Calculated properties

## gas-phase protolysis TaH3Cp2 + CH3C(O)OH → TaH3(CH3C(O)O)Cp + CpH
transition-state theory with Eckart tunneling on PBE0-D3(BJ)//ωB97X-D3(BJ) results
remark: the same calculation in ωB97M-V missed its lab check on rates; part of the path wasn't followed, so the barrier may be higher
log₁₀ of the rate coefficient in cm³ molecule⁻¹ s⁻¹ at 100 °C in the high-pressure limit: -34.1
log₁₀ of the rate coefficient in cm³ molecule⁻¹ s⁻¹ at 200 °C in the high-pressure limit: -30.0
log₁₀ of the rate coefficient in cm³ molecule⁻¹ s⁻¹ at 300 °C in the high-pressure limit: -27.3
log₁₀ of the rate coefficient in cm³ molecule⁻¹ s⁻¹ at 400 °C in the high-pressure limit: -25.3

## protolytic elimination of HCl from NbCl5 + HBr to form NbBrCl4 in the gas phase
transition-state theory with Eckart tunneling on PW6B95-D3(BJ)//ωB97X-D3(BJ) results
remark: the same calculation in ωB97M-V missed its lab check on rates
log₁₀ of the rate coefficient in cm³ molecule⁻¹ s⁻¹ at 100 °C in the high-pressure limit: -15.9
log₁₀ of the rate coefficient in cm³ molecule⁻¹ s⁻¹ at 200 °C in the high-pressure limit: -15.3
log₁₀ of the rate coefficient in cm³ molecule⁻¹ s⁻¹ at 300 °C in the high-pressure limit: -14.8
log₁₀ of the rate coefficient in cm³ molecule⁻¹ s⁻¹ at 400 °C in the high-pressure limit: -14.5

## the gas-phase ligand exchange SiH2(CH3)2 + SiH4 → SiH3CH3 + SiH3CH3
transition-state theory with Eckart tunneling on PW6B95-D3(BJ)//ωB97X-D3(BJ) results
remark: not checked against measurements
log₁₀ of the rate coefficient in cm³ molecule⁻¹ s⁻¹ at 100 °C in the high-pressure limit: -52.7
log₁₀ of the rate coefficient in cm³ molecule⁻¹ s⁻¹ at 200 °C in the high-pressure limit: -44.4
log₁₀ of the rate coefficient in cm³ molecule⁻¹ s⁻¹ at 300 °C in the high-pressure limit: -38.9
log₁₀ of the rate coefficient in cm³ molecule⁻¹ s⁻¹ at 400 °C in the high-pressure limit: -35.1

## the gas-phase protolysis SiClI(CH3)2 + HI → SiClI2CH3 + CH4
transition-state theory with Eckart tunneling on PBE0-D3(BJ)//ωB97X-D3(BJ) results
remark: the same calculation in ωB97M-V missed its lab check on rates
log₁₀ of the rate coefficient in cm³ molecule⁻¹ s⁻¹ at 100 °C in the high-pressure limit: -37.4
log₁₀ of the rate coefficient in cm³ molecule⁻¹ s⁻¹ at 200 °C in the high-pressure limit: -32.4
log₁₀ of the rate coefficient in cm³ molecule⁻¹ s⁻¹ at 300 °C in the high-pressure limit: -29.1
log₁₀ of the rate coefficient in cm³ molecule⁻¹ s⁻¹ at 400 °C in the high-pressure limit: -26.8

## vapor-phase ligand metathesis of AlH2F with SiH4 giving AlH3 and SiH3F
transition-state theory with Eckart tunneling on PBE0-D3(BJ)//ωB97X-D3(BJ) results
remark: not checked against measurements
log₁₀ of the rate coefficient in cm³ molecule⁻¹ s⁻¹ at 100 °C in the high-pressure limit: -19.8
log₁₀ of the rate coefficient in cm³ molecule⁻¹ s⁻¹ at 200 °C in the high-pressure limit: -18.2
log₁₀ of the rate coefficient in cm³ molecule⁻¹ s⁻¹ at 300 °C in the high-pressure limit: -17.2
log₁₀ of the rate coefficient in cm³ molecule⁻¹ s⁻¹ at 400 °C in the high-pressure limit: -16.5

## vapor-phase ligand metathesis of SiH2I2 with In(CH3)3 giving SiHI2CH3 and InH(CH3)2
transition-state theory with Eckart tunneling on r²SCAN-D4//ωB97X-D3(BJ) results
remark: not checked against measurements; part of the path wasn't followed, so the barrier may be higher
log₁₀ of the rate coefficient in cm³ molecule⁻¹ s⁻¹ at 100 °C in the high-pressure limit: -25.8
log₁₀ of the rate coefficient in cm³ molecule⁻¹ s⁻¹ at 200 °C in the high-pressure limit: -23.7
log₁₀ of the rate coefficient in cm³ molecule⁻¹ s⁻¹ at 300 °C in the high-pressure limit: -22.3
log₁₀ of the rate coefficient in cm³ molecule⁻¹ s⁻¹ at 400 °C in the high-pressure limit: -21.4

## gas-phase ligand exchange MoHCp(CO)3 + SiH2Cl2 → MoCpCl(CO)3 + SiH3Cl
transition-state theory with Eckart tunneling on PW6B95-D3(BJ)//ωB97X-D3(BJ) results
remark: not checked against measurements; part of the path wasn't followed, so the barrier may be higher
log₁₀ of the rate coefficient in cm³ molecule⁻¹ s⁻¹ at 100 °C in the high-pressure limit: -35.5
log₁₀ of the rate coefficient in cm³ molecule⁻¹ s⁻¹ at 200 °C in the high-pressure limit: -31.2
log₁₀ of the rate coefficient in cm³ molecule⁻¹ s⁻¹ at 300 °C in the high-pressure limit: -28.4
log₁₀ of the rate coefficient in cm³ molecule⁻¹ s⁻¹ at 400 °C in the high-pressure limit: -26.3

## the gas-phase protolysis Ta(CH3)3Cl2 + HCOOH → Ta(HCOO)(CH3)3Cl + HCl
transition-state theory with Eckart tunneling on ωB97M-V//ωB97X-D3(BJ) results
remark: this method missed its lab check on rates
log₁₀ of the rate coefficient in cm³ molecule⁻¹ s⁻¹ at 100 °C in the high-pressure limit: -15.4
log₁₀ of the rate coefficient in cm³ molecule⁻¹ s⁻¹ at 200 °C in the high-pressure limit: -15.3
log₁₀ of the rate coefficient in cm³ molecule⁻¹ s⁻¹ at 300 °C in the high-pressure limit: -15.2
log₁₀ of the rate coefficient in cm³ molecule⁻¹ s⁻¹ at 400 °C in the high-pressure limit: -15.1

## vapor-phase ligand metathesis of HfI4 with In(CH3)3 giving Hf(CH3)I3 and In(CH3)2I
transition-state theory with Eckart tunneling on PBE0-D3(BJ)//ωB97X-D3(BJ) results
remark: not checked against measurements; overstated, as the saddle lies below the reactants
log₁₀ of the rate coefficient in cm³ molecule⁻¹ s⁻¹ at 100 °C in the high-pressure limit: -13.3
log₁₀ of the rate coefficient in cm³ molecule⁻¹ s⁻¹ at 200 °C in the high-pressure limit: -13.7
log₁₀ of the rate coefficient in cm³ molecule⁻¹ s⁻¹ at 300 °C in the high-pressure limit: -14.0
log₁₀ of the rate coefficient in cm³ molecule⁻¹ s⁻¹ at 400 °C in the high-pressure limit: -14.1

## protolytic elimination of HCl from SnClF3 + HF to form SnF4 in the gas phase
transition-state theory with Eckart tunneling on r²SCAN-D4//ωB97X-D3(BJ) results
remark: the same calculation in ωB97M-V missed its lab check on rates
log₁₀ of the rate coefficient in cm³ molecule⁻¹ s⁻¹ at 100 °C in the high-pressure limit: -17.3
log₁₀ of the rate coefficient in cm³ molecule⁻¹ s⁻¹ at 200 °C in the high-pressure limit: -16.4
log₁₀ of the rate coefficient in cm³ molecule⁻¹ s⁻¹ at 300 °C in the high-pressure limit: -15.8
log₁₀ of the rate coefficient in cm³ molecule⁻¹ s⁻¹ at 400 °C in the high-pressure limit: -15.3

## gas-phase reaction Hf(CH3O)(MeCp)2(CH3) + cyclo[CH2SiH2CH2SiH2] → Hf(CH2SiH2CH2SiH2(cyclo[CHCHCHCHC(CH3)]))(CH3O)(MeCp)(CH3), second reactant: a molecular model of a carbosilane ring of two Si; surface modeled: a low-k organosilicate
transition-state theory with Eckart tunneling on PBE0-D3(BJ)//ωB97X-D3(BJ) results
remark: not checked against measurements; another of the model's groups binds in the highest saddle, which may lie too low
log₁₀ of the rate coefficient in cm³ molecule⁻¹ s⁻¹ at 100 °C in the high-pressure limit: -42.6
log₁₀ of the rate coefficient in cm³ molecule⁻¹ s⁻¹ at 200 °C in the high-pressure limit: -37.0
log₁₀ of the rate coefficient in cm³ molecule⁻¹ s⁻¹ at 300 °C in the high-pressure limit: -33.3
log₁₀ of the rate coefficient in cm³ molecule⁻¹ s⁻¹ at 400 °C in the high-pressure limit: -30.7

## vapor-phase ligand metathesis of VCl4 with SiH2Cl2 giving VHCl3 and SiHCl3
transition-state theory with Eckart tunneling on CCSD(T)//ωB97X-D3(BJ) results
remark: not checked against measurements; its basis overbinds saddles with such heavy atoms, so the barrier is probably too low
log₁₀ of the rate coefficient in cm³ molecule⁻¹ s⁻¹ at 100 °C in the high-pressure limit: -28.5
log₁₀ of the rate coefficient in cm³ molecule⁻¹ s⁻¹ at 200 °C in the high-pressure limit: -25.6
log₁₀ of the rate coefficient in cm³ molecule⁻¹ s⁻¹ at 300 °C in the high-pressure limit: -23.6
log₁₀ of the rate coefficient in cm³ molecule⁻¹ s⁻¹ at 400 °C in the high-pressure limit: -22.2

## vapor-phase ligand metathesis of MoH(O)2Cl with AlH3 giving MoH2(O)2 and AlH2Cl
transition-state theory with Eckart tunneling on PBE0-D3(BJ)//ωB97X-D3(BJ) results
remark: not checked against measurements; in ωB97M-V at 300 °C it's limited by collisions, so only an upper bound; one step's saddle wasn't found in DFT; overstated, as the saddle lies below the reactants; the pair may be trapped as a complex
log₁₀ of the rate coefficient in cm³ molecule⁻¹ s⁻¹ at 100 °C in the high-pressure limit: -9.4
log₁₀ of the rate coefficient in cm³ molecule⁻¹ s⁻¹ at 200 °C in the high-pressure limit: -9.3
log₁₀ of the rate coefficient in cm³ molecule⁻¹ s⁻¹ at 300 °C in the high-pressure limit: -9.3
log₁₀ of the rate coefficient in cm³ molecule⁻¹ s⁻¹ at 400 °C in the high-pressure limit: -9.3

## the gas-phase ligand exchange TiHI3 + SiH4 → TiH2I2 + SiH3I
transition-state theory with Eckart tunneling on ωB97M-V//ωB97X-D3(BJ) results
remark: not checked against measurements
log₁₀ of the rate coefficient in cm³ molecule⁻¹ s⁻¹ at 100 °C in the high-pressure limit: -25.0
log₁₀ of the rate coefficient in cm³ molecule⁻¹ s⁻¹ at 200 °C in the high-pressure limit: -22.6
log₁₀ of the rate coefficient in cm³ molecule⁻¹ s⁻¹ at 300 °C in the high-pressure limit: -21.1
log₁₀ of the rate coefficient in cm³ molecule⁻¹ s⁻¹ at 400 °C in the high-pressure limit: -20.0

## protolytic elimination of HCl from WH2(O)Cl2 + H2 to form WH3(O)Cl in the gas phase
transition-state theory with Eckart tunneling on PW6B95-D3(BJ)//ωB97X-D3(BJ) (ωB97X-V for some structures) results
remark: the same calculation in ωB97M-V missed its lab check on rates
log₁₀ of the rate coefficient in cm³ molecule⁻¹ s⁻¹ at 100 °C in the high-pressure limit: -27.9
log₁₀ of the rate coefficient in cm³ molecule⁻¹ s⁻¹ at 200 °C in the high-pressure limit: -24.6
log₁₀ of the rate coefficient in cm³ molecule⁻¹ s⁻¹ at 300 °C in the high-pressure limit: -22.4
log₁₀ of the rate coefficient in cm³ molecule⁻¹ s⁻¹ at 400 °C in the high-pressure limit: -20.8

## the gas-phase ligand exchange SiF4 + GeH4 → SiHF3 + GeH3F
transition-state theory with Eckart tunneling on CCSD(T)//ωB97X-D3(BJ) results
remark: not checked against measurements; its basis overbinds saddles with such heavy atoms, so the barrier is probably too low
log₁₀ of the rate coefficient in cm³ molecule⁻¹ s⁻¹ at 100 °C in the high-pressure limit: -41.9
log₁₀ of the rate coefficient in cm³ molecule⁻¹ s⁻¹ at 200 °C in the high-pressure limit: -35.6
log₁₀ of the rate coefficient in cm³ molecule⁻¹ s⁻¹ at 300 °C in the high-pressure limit: -31.4
log₁₀ of the rate coefficient in cm³ molecule⁻¹ s⁻¹ at 400 °C in the high-pressure limit: -28.5